DFT results

Calculations on the reaction N-H* + InCp → N-In* + CpH (first ligand exchange) on (0001)-oriented beta-Si3N4 with surface concentrations of 6.0 NH2/nm2 and 6.0 NH/nm2 (1.50 nm² cell) with r2SCAN+rVV10 yield an In–N interatomic distance for the new bond in the product structure of 2.11 Å.